Simulation summary

formula	symmetry	system	theory	remark	result
monoclinic HfO2	P21/c, monoclinic	Rh at the Hf position (RhHf), spin magnetic moments of 0 and 1 μB in charge states -1 and -2, respectively	HSE06	the host also self-traps holes; such values missed their lab check	emission width at 0 K (hole capture at charge -2) 0.57 eV
alpha-quartz SiO2	P3221, trigonal	As at the Si position next to H at an interstitial site (As_Si–H_i), μ_tot(q = +1) = 1 μB, μ_tot(q = 0) = 0 μB, q = 0 in a metastable atomic configuration	HSE06	one charge is never the lowest (negative U); such values missed their lab check	emission width at 0 K (electron capture at charge +1) 0.68 eV
4H-SiC	-	carbon divacancy (VC–VC), on two quasi-cubic C lattice sites, total spin moment 1 μB in the +1 charge state and 0 μB in the 0 charge state	DD-r²SCAN	such values missed their lab check	emission width at 0 K (electron capture at charge +1) 0.41 eV; emission width at 0 K (hole capture at charge 0) 0.39 eV
diamond cubic Si	-	In–vacancy pair (InSi–VSi), spin magnetic moments of 1 and 2 μB in charge states 0 and -1, respectively	r²SCAN	it has rearranged away from the named sites; the spin is unsure; such values missed their lab check	emission width at 0 K (electron capture at charge 0) 0.06 eV; emission width at 0 K (hole capture at charge -1) 0.06 eV